DFT results

- c-Si, substitutional Cu atom, charge 0, spin 1/2, about Cs symmetry, nucleus: Si with 1 Cu at 2.28 Å and 3 Si at 2.32 to 2.37 Å, 3.8 Å from the atom with the most spin: HSE06 hybrid DFT (remark: not the lowest state that a search found; not HSE06's ground state; may be spin-contaminated; sensitive to the k-mesh; rough, as it's sensitive to the k-mesh; the isotropic part lacks core polarization) ²⁹Si a_iso -65.6 MHz, ²⁹Si anisotropic HFCC A_aniso (A∥ = A_iso + 2A_aniso) -14.1 MHz